Calculated properties

CrFe$_3$Rh$_6$ (P2$_1$/m) | r2SCAN | average Cr Bader charge: 0.90 e | average Fe Bader charge: 0.66 e | average Rh Bader charge: -0.48 e
TaWTeSe$_3$ (Pm) | r2SCAN+rVV10 | average Ta Bader charge: 1.59 e | average W Bader charge: 1.00 e | average Te Bader charge: -0.36 e | average Se Bader charge: -0.75 e
Pt2As (P63/mmc) | r2SCAN | average Pt Bader charge: -0.22 e | average As Bader charge: 0.44 e
KNb$_{13}$O$_{33}$ (C2/m) | r2SCAN | average K Bader charge: 0.88 e | average Nb Bader charge: 2.89 e | average O Bader charge: -1.16 e
YSc$_2$Au (Cmcm) | r2SCAN | average Y Bader charge: 1.12 e | average Sc Bader charge: 0.86 e | average Au Bader charge: -2.85 e
Ba$_2$BiAs (Cmcm) | r2SCAN+rVV10 | average Ba Bader charge: 1.25 e | average Bi Bader charge: -1.05 e | average As Bader charge: -1.44 e
NaCaFeF$_6$ (P321) | r2SCAN+U | average Na Bader charge: 0.91 e | average Ca Bader charge: 1.71 e | average Fe Bader charge: 2.14 e | average F Bader charge: -0.79 e
La2FeIn8 (P4/mmm) | r2SCAN | average La Bader charge: 1.23 e | average Fe Bader charge: -0.08 e | average In Bader charge: -0.30 e
Ba$_3$In$_2$PuO$_9$ (P-3m1) | r2SCAN+U | average Ba Bader charge: 1.60 e | average In Bader charge: 1.97 e | average Pu Bader charge: 2.63 e | average O Bader charge: -1.26 e
HgPdF4 (P21/c) | r2SCAN | average Hg Bader charge: 1.36 e | average Pd Bader charge: 1.33 e | average F Bader charge: -0.67 e
Zr$_4$Nb$_2$C$_3$Bi$_3$ (C2/c) | r2SCAN | average Zr Bader charge: 1.61 e | average Nb Bader charge: 1.24 e | average C Bader charge: -2.09 e | average Bi Bader charge: -0.88 e
ordered CsCd$_{0.5}$Zn$_{0.5}$Cl$_3$ (Fm-3m) | r2SCAN+rVV10 | average Cs Bader charge: 0.87 e | average Cd Bader charge: 1.24 e | average Zn Bader charge: 1.25 e | average Cl Bader charge: -0.71 e
Ba7ZnBi2O2 (I4/mmm) | r2SCAN+rVV10 | average Ba Bader charge: 1.20 e | average Zn Bader charge: -1.73 e | average Bi Bader charge: -1.86 e | average O Bader charge: -1.49 e
Ca$_6$Zn$_5$Al (Cmmm) | r2SCAN | average Ca Bader charge: 1.29 e | average Zn Bader charge: -1.26 e | average Al Bader charge: -1.44 e
fluorite-type PtSn$_2$ | r2SCAN | average Pt Bader charge: -1.29 e | average Sn Bader charge: 0.64 e
Zr$_5$ZnSb$_9$ (P4/n) | r2SCAN | average Zr Bader charge: 1.45 e | average Zn Bader charge: -0.20 e | average Sb Bader charge: -0.78 e
EuAg2Al3 (P6/mmm) | r2SCAN | average Eu Bader charge: 1.32 e | average Ag Bader charge: -1.36 e | average Al Bader charge: 0.47 e
AuInP$_2$ (C2/m) | r2SCAN | average Au Bader charge: -0.47 e | average In Bader charge: 0.74 e | average P Bader charge: -0.14 e
CaLaGa$_3$S$_7$ (P2$_1$) | r2SCAN | average Ca Bader charge: 1.59 e | average La Bader charge: 2.01 e | average Ga Bader charge: 1.33 e | average S Bader charge: -1.09 e
La$_2$Mo$_2$O$_9$ (P1) | r2SCAN | average La Bader charge: 2.27 e | average Mo Bader charge: 2.75 e | average O Bader charge: -1.12 e
Ba4CaCu2O6(CO3) (Amm2) | r2SCAN+U (remark: Its Cu is formally divalent, but has no moment here. Opposed spins weren't tried, and may lie lower and have a far wider gap, so this state and its values may be false) | average Ba Bader charge: 1.57 e | average Ca Bader charge: 1.53 e | average Cu Bader charge: 0.82 e | average C Bader charge: 2.31 e | average O Bader charge: -1.30 e
WNi2Ru (P4/mmm) | r2SCAN | average W Bader charge: 0.85 e | average Ni Bader charge: -0.20 e | average Ru Bader charge: -0.45 e
C$_{19}$H$_{21}$NO$_3$ (P1) | r2SCAN+rVV10 | average C Bader charge: 0.18 e | average H Bader charge: 0.07 e | average O Bader charge: -1.20 e | average N Bader charge: -1.32 e
Cs5LiBi2 (P63/mmc) | r2SCAN+rVV10 | average Cs Bader charge: 0.64 e | average Li Bader charge: 0.84 e | average Bi Bader charge: -2.02 e